{"formula": "ScHf8TiN12", "sg": "P2/m", "case": "(10-1) surface", "xc": "r2SCAN", "surface energy [J m⁻²]": 1.78}
{"formula": "(310) TlSe-type InTe surface", "xc": "r2SCAN", "surface energy [J m⁻²]": 0.20}